## amorphous HfO2 film surface with an areal OH density of 6.7/nm², ZrCl4 adsorbed on a full inhibitor layer of butanethiol (bound by BuSH + OH* → C4H9S* + H2O; 3.3 per nm²), less one molecule per cell,, 1.19 nm² cell
ωB97M-V//r²SCAN+rVV10 results
remark: not checked against measurements; one patch of a glass that a learned potential made
molecular adsorption energy (negative if bound): -1.82 eV

## amorphous SiO2 film surface with an areal OH density of 4.1/nm², reaction O-H* + Mo(MeCp)(CO)2(NO) → O-Mo(CO)2(NO)* + MeCpH (Mo(MeCp)(CO)2(NO) = dicarbonyl(methylcyclopentadienyl)(nitrosyl)molybdenum) at a full inhibitor layer of acetic acid (bound by AcOH + OH* → C2H3O2* + H2O; 3.4 per nm²), 1.45 nm² cell, gas at 10 Pa
transition-state theory on ωB97M-V//r²SCAN+rVV10 results
remark: not checked against measurements; one patch of a glass that a learned potential made; the slab has a lower form; with estimated vibrations
log10 of the net rate per site in s⁻¹, ignoring competing reactions (150 °C): -25.9
log10 of the net rate per site in s⁻¹, ignoring competing reactions (250 °C): -21.2
log10 of the net rate per site in s⁻¹, ignoring competing reactions (350 °C): -17.9